Calculated properties

* UPt$_{2}$In [Fm$\bar{3}$m]: PBEsol (remark: not the ground state) calculated band gap 0.00 eV
* Pt$_{2}$Se$_{3}$ [R$\bar{3}$m], -3% biaxial strain in the (0001) plane, other dimensions held: r²SCAN+D3(BJ) calculated band gap 0.00 eV
* C$_{12}$H$_{4}$N$_{2}$Se$_{2}$ [P$\bar{1}$]: HISS calculated band gap 1.16 eV
* C14H14N4O4 [P-1], at 2 GPa: r²SCAN+D3(BJ) calculated band gap 1.85 eV
* Li$_{7}$Cu [Fmmm]: HSE06 calculated band gap 0.00 eV
* stannite-type Cu$_{2}$HgSiTe$_{4}$, at 2 GPa: evGW@r²SCAN calculated band gap 0.62 eV
* WO$_{3}$ [P6$_{3}$22]: HSE06 calculated band gap 2.40 eV [experiment: WO3 (monoclinic, P21/c): band gap 2.8 eV]
* SiH$_{2}$ClI [Pna2$_{1}$]: HSE06+D3 calculated band gap 5.34 eV
* LaScAl2O6 [P4/mmm], +0.75% shear strain between [100] and [001]: LDA calculated band gap 1.89 eV
* LaCrH$_{6}$ [R$\bar{3}$m]: LDA calculated band gap 0.94 eV
* HfSnS$_{4}$ [C2/m], +3% biaxial strain in the (100) plane: MVS calculated band gap 0.74 eV
* AgGaSe2O8 [C2/m]: HSE06 calculated band gap 3.26 eV
* Zr$_{4}$N$_{2}$O$_{5}$ [I4cm], +1% biaxial strain in the (110) plane: HSE06 calculated band gap 3.58 eV
* Pb$_{2}$ZnSnS$_{4}$ [R$\bar{3}$m], on the lattice of Pb2CdSnS4: HSE06 calculated band gap 0.66 eV
* Zr$_{4}$V$_{2}$Ge$_{5}$ [Ibam]: r2SCAN calculated band gap 0.00 eV
* Co$_{4}$AgCu [Amm2]: HSE06 calculated band gap 0.00 eV